Calculations on K<sub>2</sub>PdBr<sub>2</sub>Cl<sub>4</sub> [I4/mmm] with r2SCAN+rVV10 yield an ab-plane hole mass of 2.0 m_0 and a c-axis hole mass m<sub>h</sub>,c of 0.83 m_0.
With r2SCAN+rVV10, we obtain for Tl2YUS4 [P2/m] a b-axis hole mass m<sub>h</sub>,b of 0.24 m_0 and an effective hole mass m<sub>h</sub> parallel to [101] of 16 m_0.
Calculations on C<sub>20</sub>H<sub>11</sub>ClN<sub>2</sub>O<sub>3</sub> [P-1] with r2SCAN+rVV10 yield a hole effective mass m<sub>h</sub>* at 18° from [100] of 8.2 m_0 and a m<sub>h</sub> at 12° to [001] of 19 m_0.
With DFT (r2SCAN), we obtain for Li2PbGeS4 [I-42m] an ab-plane hole mass of 0.55 m_0 and a c-axis hole mass m<sub>h</sub>,c of 0.93 m_0.
With r2SCAN+rVV10, we obtain for KAgHoCl<sub>5</sub> [C2/c] a b-axis hole mass m<sub>h</sub>,b of 4.9 m_0, a hole effective mass m<sub>h</sub>* at 5° from [100] of 6.1 m_0 and a hole effective mass at 5° from the c* axis of 7.7 m_0.
With r2SCAN+rVV10, we obtain for CsLiReCl<sub>6</sub> [P312] an ab-plane hole mass of 5.8 m_0.
Calculations on C<sub>14</sub>H<sub>11</sub>FN<sub>2</sub>OS [P-1] with r2SCAN+rVV10 yield a hole mass m<sub>h</sub> at 18 degrees from [10−1] of 8.1 m_0 and a hole mass m<sub>h</sub> at 28 degrees from [101] of 21 m_0.
With r2SCAN+U, we obtain for Sr<sub>2</sub>CrO<sub>4</sub> [Pnma] a b-axis hole mass m<sub>h</sub>,b of 2.8 m_0, a c-axis hole mass m<sub>h</sub>,c of 5.2 m_0 and a m*<sub>h</sub>,a of 9.9 m_0.
With r2SCAN+U, we obtain for MnVAsO<sub>6</sub> [P-31c] an ab-plane hole mass of 1.4 m_0 and a c-axis hole mass m<sub>h</sub>,c of 1.1 m_0.
Calculations on SrCdSbH [P3m1] with DFT (r2SCAN) yield an ab-plane hole mass of 0.33 m_0 and a c-axis hole mass m<sub>h</sub>,c of 1.6 m_0.
With r2SCAN+U, we obtain for CaUO<sub>3</sub> [Pmma] a b-axis hole mass m<sub>h</sub>,b of 14 m_0, a m*<sub>h</sub>,a of 22 m_0 and a c-axis hole mass m<sub>h</sub>,c of 39 m_0.
Calculations on Li<sub>2</sub>RuCdH<sub>6</sub> [Cm] with DFT (r2SCAN) yield a m<sub>h</sub> at 5° to [001] of 1.4 m_0, a b-axis hole mass m<sub>h</sub>,b of 15 m_0 and a hole effective mass at 5° from the normal to the bc plane of 27 m_0.
With r2SCAN+rVV10, we obtain for Pb<sub>2</sub>CdO<sub>2</sub>BrCl [Cm] a b-axis hole mass m<sub>h</sub>,b of 1.2 m_0, a hole effective mass m<sub>h</sub>* at 4° from [100] of 1.4 m_0 and a hole effective mass at 4° from the c* axis of 1.6 m_0.
With r2SCAN+rVV10, we obtain for C<sub>12</sub>H<sub>10</sub>Cl<sub>2</sub>HgN<sub>4</sub>O<sub>2</sub> [P2/c] a hole effective mass m<sub>h</sub>* at 4° from [100] of 5.7 m_0 and a b-axis hole mass m<sub>h</sub>,b of 7.8 m_0.
Calculations on MnP2O7 [P63/m] with r2SCAN+U yield an ab-plane hole mass of 4.8 m_0 and a c-axis hole mass m<sub>h</sub>,c of 4.7 m_0.
Calculations on BaP<sub>3</sub> [C2/m] with DFT (r2SCAN) yield a b-axis hole mass m<sub>h</sub>,b of 0.41 m_0, a hole mass m<sub>h</sub> at 18 degrees from [101] of 2.2 m_0 and an effective hole mass m<sub>h</sub> parallel to [10−1] of 8.5 m_0.